First-principles data

tetragonal O1 Zr2 [P42/mnm], (001) surface, 6.5 Å slab by r²SCAN+D3(BJ)-ATM => workfunction 3.23 eV